compound & symmetry & case & theory & result \\
\hline
MnNiSn & F-43m & (110) surface, 6.1 Å film & r²SCAN+rVV10 & calculated bandgap 0.00 eV \\
GaS2 & P-1 & - & r²SCAN+D3(BJ) & E$_{form}$ -0.64 eV/atom \\
V$_3$CoNi$_2$ & P4/mmm & - & r²SCAN+rVV10 & average DOS within approximately ±0.2 eV of the Fermi level 0.870 states/eV per atom \\
chalcopyrite CuBSe$_2$ & - & palladium dopant on a copper site (Pd$_\text{Cu}$), 10% Pd-doped & PBEsol+DMFT & maximum PM-phase persistent d-shell moment 0.048 μB; largest instantaneous d-shell moment m$_{inst}$ 0.451 μB \\
YPdGa & Pnma & (001)-oriented surface, 11.3 Å slab & DFT (PBEsol) & average DOS within approximately ±0.2 eV of the Fermi level 0.668 states/eV per atom \\
WTiSn$_2$S$_8$ & C2/m & neutral hydrogen interstitial (H$_\text{i}$), 24-atom host supercell & DFT-LDA & average DOS within approximately ±0.4 eV of the Fermi level 0.396 states/eV per atom \\
La$_2$Cu$_2$O$_5$ & P4$_2$/m & zirconium dopant on a lanthanum site (Zr$_\text{La}$), 1 of 8 replaced & PET-OMat-S (machine-learned potential) & ΔE$_{sub}$ 0.09 eV \\
BaCaLa & P4/nmm & (100)-oriented surface, 9.8 Å slab & r2SCAN meta-GGA & average DOS within approximately ±0.2 eV of the Fermi level 1.597 states/eV per atom \\